r²SCAN run on anti-rutile Ti2N, neutral Ti vacancy, at the Ti-rich extreme finished: unrelaxed formation energy = 4.19 eV, change of net moment = 0.0 μB
r²SCAN run on thorianite (ThO2), (331)-oriented surface, O-terminated, with Th beneath finished: calculated gap at face = 4.24 eV
r²SCAN run on orthorhombic Rh5Sr2B4(010) (Fmmm), terminated by half a layer of Sr2Rh, with 2 B beneath finished: outer atoms move out from slab middle (Sr) = -0.16 Å, outer atoms move out from slab middle (Rh) = -0.19 Å
r²SCAN run on cubic UMgBa2O6(100) (Fm-3m), Ba2O2-terminated, with MgUO4 beneath and, on the other side, MgUO4-terminated, with Ba2O2 beneath finished: mean surface energy = 1.07 J/m², filled surface states above valence top = 1.08 eV, empty surface states below conduction bottom = 0.25 eV, mean tensile surface stress averaged over directions = 2.3 N/m